DFT results

BaSn(BO3)2 [R-3], electrons by r2SCAN + SOC → Seebeck coefficient at 900 K and a carrier concentration of 1e+18 cm⁻³ -612 μV K⁻¹, Seebeck coefficient at 900 K and a carrier concentration of 1e+19 cm⁻³ -415 μV K⁻¹, Seebeck coefficient at 900 K and a carrier concentration of 1e+20 cm⁻³ -227 μV K⁻¹, Seebeck coefficient at 900 K and a carrier concentration of 1e+21 cm⁻³ -82 μV K⁻¹
SrLaAlS4 [P21/m], electrons by HSE06 + SOC → Seebeck coefficient at 900 K and a carrier concentration of 1e+18 cm⁻³ -570 μV K⁻¹, Seebeck coefficient at 900 K and a carrier concentration of 1e+19 cm⁻³ -373 μV K⁻¹, Seebeck coefficient at 900 K and a carrier concentration of 1e+20 cm⁻³ -186 μV K⁻¹
ilmenite-type TlSbO3 [R-3], electrons by r2SCAN + SOC → Seebeck coefficient at 900 K and a carrier concentration of 1e+18 cm⁻³ -746 μV K⁻¹, Seebeck coefficient at 900 K and a carrier concentration of 1e+19 cm⁻³ -547 μV K⁻¹, Seebeck coefficient at 900 K and a carrier concentration of 1e+20 cm⁻³ -349 μV K⁻¹, Seebeck coefficient at 900 K and a carrier concentration of 1e+21 cm⁻³ -156 μV K⁻¹
NbSbO4 [Pna21], electrons by HSE06 + SOC → Seebeck coefficient at 900 K and a carrier concentration of 1e+18 cm⁻³ -832 μV K⁻¹, Seebeck coefficient at 900 K and a carrier concentration of 1e+19 cm⁻³ -634 μV K⁻¹, Seebeck coefficient at 900 K and a carrier concentration of 1e+20 cm⁻³ -435 μV K⁻¹, Seebeck coefficient at 900 K and a carrier concentration of 1e+21 cm⁻³ -237 μV K⁻¹
Ba4YCuW2O12 [P4/mmm], electrons by r2SCAN + SOC (remark: The undoped crystal's own electrons and holes change the coefficient by 10 μV/K or more up to 10¹⁹ per cm³ at 300 K, up to 10²⁰ at 600 K and up to 10²⁰ at 900 K, and the second set's often at heavier doping and lower temperature too. Those values hang on the gap, and on giving electrons and holes the same relaxation time. r2SCAN usually makes a gap too narrow. HSE06 gives these bands a gap of 1.37 eV) → Seebeck coefficient at 900 K and a carrier concentration of 1e+18 cm⁻³ -55 μV K⁻¹, Seebeck coefficient at 900 K and a carrier concentration of 1e+19 cm⁻³ -58 μV K⁻¹, Seebeck coefficient at 900 K and a carrier concentration of 1e+20 cm⁻³ -79 μV K⁻¹, Seebeck coefficient at 900 K and a carrier concentration of 1e+21 cm⁻³ -56 μV K⁻¹
hafnium titanate [No. 1], hole transport by HSE06 + SOC → Seebeck coefficient at 900 K and a carrier concentration of 1e+18 cm⁻³ 852 μV K⁻¹, Seebeck coefficient at 900 K and a carrier concentration of 1e+19 cm⁻³ 654 μV K⁻¹, Seebeck coefficient at 900 K and a carrier concentration of 1e+20 cm⁻³ 456 μV K⁻¹, Seebeck coefficient at 900 K and a carrier concentration of 1e+21 cm⁻³ 262 μV K⁻¹
NaCuZrS3 [No. 63], n-type carriers by r2SCAN + SOC (remark: The undoped crystal's own electrons and holes change the coefficient by 10 μV/K or more up to 10¹⁸ per cm³ at 600 K and up to 10¹⁹ at 900 K, and the second set's often at heavier doping and lower temperature too. Those values hang on the gap, and on giving electrons and holes the same relaxation time. r2SCAN usually makes a gap too narrow. HSE06 gives these bands a gap of 1.40 eV) → Seebeck coefficient at 900 K and a carrier concentration of 1e+18 cm⁻³ -127 μV K⁻¹, Seebeck coefficient at 900 K and a carrier concentration of 1e+19 cm⁻³ -475 μV K⁻¹, Seebeck coefficient at 900 K and a carrier concentration of 1e+20 cm⁻³ -333 μV K⁻¹, Seebeck coefficient at 900 K and a carrier concentration of 1e+21 cm⁻³ -135 μV K⁻¹
CaLa2PtO6 [No. 14], n-type carriers by HSE06 + SOC → Seebeck coefficient at 900 K and a carrier concentration of 1e+18 cm⁻³ -817 μV K⁻¹, Seebeck coefficient at 900 K and a carrier concentration of 1e+19 cm⁻³ -618 μV K⁻¹, Seebeck coefficient at 900 K and a carrier concentration of 1e+20 cm⁻³ -420 μV K⁻¹, Seebeck coefficient at 900 K and a carrier concentration of 1e+21 cm⁻³ -224 μV K⁻¹
Ba2CaIn2O6 [No. 139], n-type carriers by r2SCAN + SOC → Seebeck coefficient at 900 K and a carrier concentration of 1e+18 cm⁻³ -520 μV K⁻¹, Seebeck coefficient at 900 K and a carrier concentration of 1e+19 cm⁻³ -324 μV K⁻¹, Seebeck coefficient at 900 K and a carrier concentration of 1e+20 cm⁻³ -147 μV K⁻¹
BiAsSe3 [No. 160], n-type carriers by HSE06 + SOC → Seebeck coefficient at 900 K and a carrier concentration of 1e+18 cm⁻³ -140 μV K⁻¹, Seebeck coefficient at 900 K and a carrier concentration of 1e+19 cm⁻³ -258 μV K⁻¹, Seebeck coefficient at 900 K and a carrier concentration of 1e+20 cm⁻³ -150 μV K⁻¹
PtSe [No. 131], n-type carriers by HSE06 + SOC → Seebeck coefficient at 900 K and a carrier concentration of 1e+18 cm⁻³ -571 μV K⁻¹, Seebeck coefficient at 900 K and a carrier concentration of 1e+19 cm⁻³ -438 μV K⁻¹, Seebeck coefficient at 900 K and a carrier concentration of 1e+20 cm⁻³ -252 μV K⁻¹, Seebeck coefficient at 900 K and a carrier concentration of 1e+21 cm⁻³ -110 μV K⁻¹
Hf2Pd2AlBi [I-42d], holes by HSE06 + SOC → Seebeck coefficient at 900 K and a carrier concentration of 1e+18 cm⁻³ -79 μV K⁻¹, Seebeck coefficient at 900 K and a carrier concentration of 1e+19 cm⁻³ 204 μV K⁻¹, Seebeck coefficient at 900 K and a carrier concentration of 1e+20 cm⁻³ 331 μV K⁻¹, Seebeck coefficient at 900 K and a carrier concentration of 1e+21 cm⁻³ 149 μV K⁻¹
SrMgF4 [Cmc21], holes by HSE06 + SOC (remark: The holes are so heavy that they may hop rather than move in bands, which the calculation assumes) → Seebeck coefficient at 900 K and a carrier concentration of 1e+18 cm⁻³ 896 μV K⁻¹, Seebeck coefficient at 900 K and a carrier concentration of 1e+19 cm⁻³ 698 μV K⁻¹, Seebeck coefficient at 900 K and a carrier concentration of 1e+20 cm⁻³ 500 μV K⁻¹, Seebeck coefficient at 900 K and a carrier concentration of 1e+21 cm⁻³ 302 μV K⁻¹
SrB2C2 [No. 140], n-type carriers by r2SCAN + SOC (remark: The undoped crystal's own electrons and holes change the coefficient by 10 μV/K or more up to 10¹⁸ per cm³ at 600 K and up to 10¹⁹ at 900 K, and the second set's often at heavier doping and lower temperature too. Those values, of which some even have their sign reversed, hang on the gap, and on giving electrons and holes the same relaxation time. r2SCAN usually makes a gap too narrow. HSE06 gives these bands a gap of 0.85 eV) → Seebeck coefficient at 900 K and a carrier concentration of 1e+18 cm⁻³ 16 μV K⁻¹, Seebeck coefficient at 900 K and a carrier concentration of 1e+19 cm⁻³ -203 μV K⁻¹, Seebeck coefficient at 900 K and a carrier concentration of 1e+20 cm⁻³ -261 μV K⁻¹, Seebeck coefficient at 900 K and a carrier concentration of 1e+21 cm⁻³ -113 μV K⁻¹
double perovskite Ba2MgWO6 [Fm-3m], electrons by r2SCAN + SOC → Seebeck coefficient at 900 K and a carrier concentration of 1e+18 cm⁻³ -777 μV K⁻¹, Seebeck coefficient at 900 K and a carrier concentration of 1e+19 cm⁻³ -579 μV K⁻¹, Seebeck coefficient at 900 K and a carrier concentration of 1e+20 cm⁻³ -381 μV K⁻¹, Seebeck coefficient at 900 K and a carrier concentration of 1e+21 cm⁻³ -188 μV K⁻¹
Tl2Pt2O7 [No. 227], n-type carriers by r2SCAN + SOC (remark: The undoped crystal's own electrons and holes change the coefficient by 10 μV/K or more up to 10¹⁸ per cm³ at 900 K, and the second set's often at heavier doping and lower temperature too. Those values hang on the gap, and on giving electrons and holes the same relaxation time. r2SCAN usually makes a gap too narrow. HSE06 gives these bands a gap of 1.70 eV) → Seebeck coefficient at 900 K and a carrier concentration of 1e+18 cm⁻³ -470 μV K⁻¹, Seebeck coefficient at 900 K and a carrier concentration of 1e+19 cm⁻³ -355 μV K⁻¹, Seebeck coefficient at 900 K and a carrier concentration of 1e+20 cm⁻³ -174 μV K⁻¹
niobium tetratelluride [No. 124], n-type carriers by HSE06 + SOC → Seebeck coefficient at 900 K and a carrier concentration of 1e+18 cm⁻³ -15 μV K⁻¹, Seebeck coefficient at 900 K and a carrier concentration of 1e+19 cm⁻³ -15 μV K⁻¹, Seebeck coefficient at 900 K and a carrier concentration of 1e+20 cm⁻³ -14 μV K⁻¹, Seebeck coefficient at 900 K and a carrier concentration of 1e+21 cm⁻³ -7 μV K⁻¹
AgSb(SO4)2 [No. 148], n-type carriers by r2SCAN + SOC → Seebeck coefficient at 900 K and a carrier concentration of 1e+18 cm⁻³ -610 μV K⁻¹, Seebeck coefficient at 900 K and a carrier concentration of 1e+19 cm⁻³ -413 μV K⁻¹, Seebeck coefficient at 900 K and a carrier concentration of 1e+20 cm⁻³ -224 μV K⁻¹, Seebeck coefficient at 900 K and a carrier concentration of 1e+21 cm⁻³ -79 μV K⁻¹
wurtzite beryllium telluride, hole transport by HSE06 + SOC → Seebeck coefficient at 900 K and a carrier concentration of 1e+18 cm⁻³ 566 μV K⁻¹, Seebeck coefficient at 900 K and a carrier concentration of 1e+19 cm⁻³ 370 μV K⁻¹, Seebeck coefficient at 900 K and a carrier concentration of 1e+20 cm⁻³ 196 μV K⁻¹
AgHgAsS3 [No. 9], n-type carriers by r2SCAN + SOC → Seebeck coefficient at 900 K and a carrier concentration of 1e+18 cm⁻³ -586 μV K⁻¹, Seebeck coefficient at 900 K and a carrier concentration of 1e+19 cm⁻³ -389 μV K⁻¹, Seebeck coefficient at 900 K and a carrier concentration of 1e+20 cm⁻³ -201 μV K⁻¹, Seebeck coefficient at 900 K and a carrier concentration of 1e+21 cm⁻³ -81 μV K⁻¹
BaMg3TiN4 [Cm], holes by HSE06 + SOC → Seebeck coefficient at 900 K and a carrier concentration of 1e+18 cm⁻³ 788 μV K⁻¹, Seebeck coefficient at 900 K and a carrier concentration of 1e+19 cm⁻³ 589 μV K⁻¹, Seebeck coefficient at 900 K and a carrier concentration of 1e+20 cm⁻³ 393 μV K⁻¹, Seebeck coefficient at 900 K and a carrier concentration of 1e+21 cm⁻³ 207 μV K⁻¹
Zr3Ni2Pd2Sb4 [No. 6], n-type carriers by r2SCAN + SOC (remark: The undoped crystal's own electrons and holes change the coefficient by 10 μV/K or more up to 10²¹ per cm³ at 300 K, up to 10²¹ at 600 K and up to 10²¹ at 900 K, and the second set's often at heavier doping and lower temperature too. Those values hang on the overlap, and on giving electrons and holes the same relaxation time. HSE06 gives these bands no gap) → Seebeck coefficient at 900 K and a carrier concentration of 1e+18 cm⁻³ -34 μV K⁻¹, Seebeck coefficient at 900 K and a carrier concentration of 1e+19 cm⁻³ -34 μV K⁻¹, Seebeck coefficient at 900 K and a carrier concentration of 1e+20 cm⁻³ -35 μV K⁻¹, Seebeck coefficient at 900 K and a carrier concentration of 1e+21 cm⁻³ -39 μV K⁻¹
SrZn2P2 [P-3m1], holes by HSE06 + SOC → Seebeck coefficient at 900 K and a carrier concentration of 1e+18 cm⁻³ 621 μV K⁻¹, Seebeck coefficient at 900 K and a carrier concentration of 1e+19 cm⁻³ 424 μV K⁻¹, Seebeck coefficient at 900 K and a carrier concentration of 1e+20 cm⁻³ 237 μV K⁻¹, Seebeck coefficient at 900 K and a carrier concentration of 1e+21 cm⁻³ 93 μV K⁻¹
monoclinic barium bismuthate [No. 12], n-type carriers by HSE06 + SOC → Seebeck coefficient at 900 K and a carrier concentration of 1e+18 cm⁻³ -177 μV K⁻¹, Seebeck coefficient at 900 K and a carrier concentration of 1e+19 cm⁻³ -311 μV K⁻¹, Seebeck coefficient at 900 K and a carrier concentration of 1e+20 cm⁻³ -181 μV K⁻¹
Ca2MgMoN4 [Pmn21], holes by HSE06 + SOC → Seebeck coefficient at 900 K and a carrier concentration of 1e+18 cm⁻³ 782 μV K⁻¹, Seebeck coefficient at 900 K and a carrier concentration of 1e+19 cm⁻³ 584 μV K⁻¹, Seebeck coefficient at 900 K and a carrier concentration of 1e+20 cm⁻³ 386 μV K⁻¹, Seebeck coefficient at 900 K and a carrier concentration of 1e+21 cm⁻³ 196 μV K⁻¹
Na2PdH4 [No. 139], n-type carriers by HSE06 + SOC → Seebeck coefficient at 900 K and a carrier concentration of 1e+18 cm⁻³ -635 μV K⁻¹, Seebeck coefficient at 900 K and a carrier concentration of 1e+19 cm⁻³ -437 μV K⁻¹, Seebeck coefficient at 900 K and a carrier concentration of 1e+20 cm⁻³ -245 μV K⁻¹, Seebeck coefficient at 900 K and a carrier concentration of 1e+21 cm⁻³ -87 μV K⁻¹
Zr2Ni2GaBi [No. 122], n-type carriers by HSE06 + SOC → Seebeck coefficient at 900 K and a carrier concentration of 1e+18 cm⁻³ -207 μV K⁻¹, Seebeck coefficient at 900 K and a carrier concentration of 1e+19 cm⁻³ -353 μV K⁻¹, Seebeck coefficient at 900 K and a carrier concentration of 1e+20 cm⁻³ -277 μV K⁻¹, Seebeck coefficient at 900 K and a carrier concentration of 1e+21 cm⁻³ -110 μV K⁻¹
OsAl2 [No. 139], n-type carriers by r2SCAN + SOC (remark: The undoped crystal's own electrons and holes change the coefficient by 10 μV/K or more up to 10¹⁹ per cm³ at 600 K and up to 10²⁰ at 900 K, and the second set's often at heavier doping and lower temperature too. Those values, of which some even have their sign reversed, hang on the gap, and on giving electrons and holes the same relaxation time. HSE06 gives these bands a gap of 1.05 eV) → Seebeck coefficient at 900 K and a carrier concentration of 1e+18 cm⁻³ 141 μV K⁻¹, Seebeck coefficient at 900 K and a carrier concentration of 1e+19 cm⁻³ -122 μV K⁻¹, Seebeck coefficient at 900 K and a carrier concentration of 1e+20 cm⁻³ -346 μV K⁻¹, Seebeck coefficient at 900 K and a carrier concentration of 1e+21 cm⁻³ -180 μV K⁻¹
neodymium oxysulfide [No. 164], hole transport by r2SCAN + SOC → Seebeck coefficient at 900 K and a carrier concentration of 1e+18 cm⁻³ 738 μV K⁻¹, Seebeck coefficient at 900 K and a carrier concentration of 1e+19 cm⁻³ 540 μV K⁻¹, Seebeck coefficient at 900 K and a carrier concentration of 1e+20 cm⁻³ 344 μV K⁻¹, Seebeck coefficient at 900 K and a carrier concentration of 1e+21 cm⁻³ 163 μV K⁻¹
BaGa2(P2O7)2 [P-1], holes by HSE06 + SOC → Seebeck coefficient at 900 K and a carrier concentration of 1e+18 cm⁻³ 807 μV K⁻¹, Seebeck coefficient at 900 K and a carrier concentration of 1e+19 cm⁻³ 609 μV K⁻¹, Seebeck coefficient at 900 K and a carrier concentration of 1e+20 cm⁻³ 411 μV K⁻¹, Seebeck coefficient at 900 K and a carrier concentration of 1e+21 cm⁻³ 213 μV K⁻¹
MgTe2O5 [No. 60], n-type carriers by r2SCAN + SOC → Seebeck coefficient at 900 K and a carrier concentration of 1e+18 cm⁻³ -713 μV K⁻¹, Seebeck coefficient at 900 K and a carrier concentration of 1e+19 cm⁻³ -515 μV K⁻¹, Seebeck coefficient at 900 K and a carrier concentration of 1e+20 cm⁻³ -319 μV K⁻¹, Seebeck coefficient at 900 K and a carrier concentration of 1e+21 cm⁻³ -139 μV K⁻¹
zinc germanium nitride [No. 14], hole transport by r2SCAN + SOC → Seebeck coefficient at 900 K and a carrier concentration of 1e+18 cm⁻³ 776 μV K⁻¹, Seebeck coefficient at 900 K and a carrier concentration of 1e+19 cm⁻³ 578 μV K⁻¹, Seebeck coefficient at 900 K and a carrier concentration of 1e+20 cm⁻³ 380 μV K⁻¹, Seebeck coefficient at 900 K and a carrier concentration of 1e+21 cm⁻³ 193 μV K⁻¹